Simulation summary

When a neutral ruthenium-on-copper antisite defect (Ru$_{\mathrm{Cu}}$) in Hf$_3$RuCu$_2$ (P4/mmm) (24 atoms per supercell) is calculated with r2SCAN, the N(E) within ~0.4 eV of E$_F$ is 0.673 states/eV per atom.
We ran PBEsol on SrIn$_2$SnO$_6$ (R$\bar{3}$) (remark: doubtful) and found that its direction-averaged hole mass m$_h$ (harmonic mean) is 2.248 m_0.
We ran PBEsol on a substitutional silver impurity at the mercury site (Ag$_{\mathrm{Hg}}$) in BeHgS$_2$ (P$\bar{4}$m2) (site fraction 1/8) and found that its substitution energy is 0.61 eV.
We ran r2SCAN on a (010) film of Bi2InSbTe6 (about 10 Å thick (on the ordered crystal's own axes), with V for the outermost Sb) and found that its work function is 4.26 eV.
We ran rev-vdW-DF2 on a freestanding sheet of Sn$_2$PtS$_6$ (C2/m) (1 monolayer) and found that its ionisation energy is 6.48 eV.
We ran r2SCAN on a substitutional vanadium impurity at the platinum site in fluorite-type PtIn$_2$ (site fraction 1/8) and found that its lattice parameter along the a axis is 6.432 Å, its mean dopant-site bond length (CN = 8) is 2.821 Å and its relative change in volume per atom is 1.300 %.
We ran r2SCAN on a neutral Nb vacancy in NbV5Mo2 (I4/mmm) (32-atom cell) and found that its average nearest-neighbor outward relaxation at the defect site is -0.100 Å and its displacement d$_{max}$ of the most displaced host atom is 0.100 Å.
When MgSc$_2$Co (P4/mmm) is calculated with PBEsol+DMFT, the largest persistent d-electron local moment in the paramagnet is 0.320 μ_B, the instantaneous d-shell moment (maximum over sites) is 1.431 μ_B and the quasiparticle mass enhancement is 1.316.
We ran HSE03 on LaTa2N4 (Cmcm) and found that its N(E) within ~0.4 eV of E$_F$ is 0.148 states/eV per atom.
When Ag$_3$Cu$_2$Al$_2$ (R3m) is calculated with r2SCAN, the N(E) within ~0.2 eV of E$_F$ is 0.274 states/eV per atom.
When a substitutional beryllium impurity at the magnesium site (Be$_{\mathrm{Mg}}$) in rocksaline MgMoN$_2$ (site fraction 1/8) is calculated with HSE06, the calculated widest band gap in the vicinity of the Fermi level is 1.153 eV and the calculated HOMO-LUMO gap is 1.153 eV.
When MnPt$_6$Zn$_5$ (Cmmm) is calculated with PBEsol (remark: not the ground state; without LO-TO splitting), the highest-frequency Γ mode without LO–TO splitting is 242 cm⁻¹.
When a (100) surface slab of YTe$_2$ (≈11 Å thick, Te → S substitution at the outermost Te sites) is calculated with LDA (remark: doubtful), the N(E) within ~0.2 eV of E$_F$ is 0.340 states/eV per atom.
When TiPtIn (P-62m) is calculated with PBEsol+DMFT, the largest persistent d-electron local moment in the paramagnet is 0.377 μ_B, the instantaneous d-shell moment (maximum over sites) is 1.647 μ_B and the quasiparticle mass enhancement is 1.448.
When a neutral germanium-on-titanium antisite defect (Ge$_{\mathrm{Ti}}$) in TiPdGe (F$\bar{4}$3m) (24-atom supercell, elemental reference states) is calculated with SCAN+rVV10 (remark: doubtful: it includes the strain energy of another functional's geometry), the ΔE$_f$ is 2.46 eV.
We ran r2SCAN on a La$_4$In$_3$(10$\bar{1}$0) slab (R$\bar{3}$) (film thickness 8.4 Å) and found that its surface energy is 0.80 J/m².
When a neutral niobium-on-tungsten antisite defect (Nb$_{\mathrm{W}}$) (next to 4 Nb and 4 W) in NbW$_3$ (Fm$\bar{3}$m) (32 atoms per supercell) is calculated with rev-vdW-DF2, the N(E) within ~0.4 eV of E$_F$ is 0.444 states/eV per atom.
We ran PBEsol on a substitutional lead impurity at the silicon site (Pb$_{\mathrm{Si}}$) (site 3 of 3) in Fe$_{11}$Si$_5$ (Pm$\bar{3}$m) (site fraction 1/10) and found that its lattice parameter along the a axis is 5.567 Å, its mean dopant-site bond length (CN = 8) is 2.524 Å and its relative change in volume per atom is 3.558 %.
We ran SevenNet-l3i5 (machine-learned potential) on MnV3Cr3Ru (Pmmm) and found that its modulus of rigidity (Hill average) is 60.58 GPa, its isotropic Young's modulus in the Voigt–Reuss–Hill (VRH) scheme is 166.4 GPa, its highest zone-center phonon frequency of the computed cell is 265.8 cm⁻¹, its isotropic Poisson ratio (VRH) is 0.374, its longitudinal sound speed in the polycrystalline material is 6.287 km s⁻¹ and its transverse acoustic velocity v$_T$ in polycrystalline form is 2.823 km s⁻¹.
We ran LAK on a substitutional strontium impurity at the magnesium site (Sr$_{\mathrm{Mg}}$) (4-fold site) in Mg$_3$BN$_3$ (P4/mmm) (site fraction 1/12) (remark: doubtful: it includes the strain energy of another functional's geometry) and found that its substitution energy is 2.26 eV.
We ran B3PW91 on Ga$_2$AlAs$_2$Sb (Pm) and found that its calculated widest band gap in the vicinity of the Fermi level is 1.437 eV and its calculated HOMO-LUMO gap is 1.437 eV.
When a CrAsTe(100) slab (Pca2$_1$) (film thickness 12.6 Å) is calculated with HSE06, the EA is 4.71 eV.
When a substitutional indium impurity at the zinc site (In$_{\mathrm{Zn}}$) in SrZnOTe (P2$_1$) (site fraction 1/8) is calculated with HSE06, the lattice parameter along the a axis is 4.261 Å, the b-axis length is 6.484 Å, the cell parameter along the c axis is 7.359 Å, the mean dopant-site bond length (CN = 2) is 2.255 Å and the relative change in volume per atom is 1.961 %.
When a substitutional scandium impurity at the titanium site (Sc$_{\mathrm{Ti}}$) in TiVFeCo (F$\bar{4}$3m) (site fraction 1/8) is calculated with PET-OMat-S (machine-learned potential), the substitution energy is 0.54 eV.
When a Nb$_5$Te(010) slab (Cmmm) (film thickness 20.6 Å) is calculated with TASK, the work function is 4.47 eV.
When the neutral barium vacancy (V$_{\mathrm{Ba}}$) in Ba$_2$PdCuP$_2$ (P$\bar{6}$m2) (24-atom supercell, elemental reference states) is calculated with N12 (remark: doubtful: it includes the strain energy of another functional's geometry), the ΔE$_f$ is 3.74 eV.
When a substitutional copper impurity at the nickel site (Cu$_{\mathrm{Ni}}$) (site 3 of 4) in CaY$_3$Ni$_8$ (Cm) (site fraction 1/24) is calculated with HSE06, the N(E) within ~0.4 eV of E$_F$ is 0.443 states/eV per atom.
When a (100) slab of BaCoTe2O8 (C2/m) (4.2 Å thick film) is calculated with r2SCAN, the net magnetization is 0.08 μB per atom.
When a substitutional zinc impurity at the palladium site (Zn$_{\mathrm{Pd}}$) in ZrRhPdAu (Pmmm) (site fraction 1/8) is calculated with SG4, the N(E) within ~0.4 eV of E$_F$ is 0.573 states/eV per atom.
We ran BEEF-vdW on a (100) film of ScNiSn (about 10 Å thick, with Si for the outermost Sn) and found that its work function is 4.49 eV.
When the (11-20) surface of Mg2InN (R-3m) (6.4 Å film) is calculated with PET-OMat-S (machine-learned potential), the surface energy is 1.05 J/m².
When Sn substituting for Ni in Ni3In (Pm-3m) (1 in 24) is calculated with PBEsol (remark: doubtful), the cell spin magnetic moment is 0.231 μ_B.